Simulation summary

DFT (r2SCAN) predicts that B5 Mo3 Nb1 (I41/amd, no. 141) has a computed bandgap energy of 0.00 eV.
DFT (r2SCAN) gives Si1 Te15 Zr9 (P3m1, no. 156) a cell volume per atom of 30.8 Å³ per atom.
r²SCAN+rVV10 gives Al2 Ba1 Te4 (Cccm, no. 66) a theoretical density of 4.72 g/cm3, a formation energy with respect to competing phases of -68 meV/atom and a cohesive energy of 3.88 eV/atom.
DFT (r2SCAN) gives Ga3 Ir1 O6 (P21/m, no. 11) a formation energy of -1.69 eV/atom.
DFT (r2SCAN) predicts that Ni4Ga3Si (R3) has a shear modulus of 81 GPa and a modulus of elasticity of 210 GPa.
DFT (r2SCAN) predicts that Ba2 O12 Re2 W1 (P-1, no. 2) has a computed Eg (direct) of 3.25 eV.
r²SCAN+U predicts that Na2 Ni7 O14 (P-1, no. 2) has a shear modulus of 36 GPa and a modulus of elasticity of 93 GPa.
r²SCAN+U+rVV10 predicts that Cu3B2O6 (Cmmm) has a theoretical density of 4.75 g/cm3 and a formation energy with respect to competing phases of 53 meV/atom.
DFT (LDA) gives the (20-21) face of Si1 Tc1 Ti1 (P-62m, no. 189) an E_surf of 3.00 J/m^2.
r²SCANh gives O48 Pb15 Pd1 Ti12 Zr4 (Cm, no. 8) a computed bandgap energy of 3.24 eV.
DFT (r2SCAN) gives the (10-16) face of Er1 Ga1 Pt2 (P63/mmc, no. 194) an E_surf of 1.47 J/m^2.
DFT (r2SCAN) gives Bi6 O8 Te1 (R-3, no. 148) a cell volume per atom of 21.6 Å³ per atom.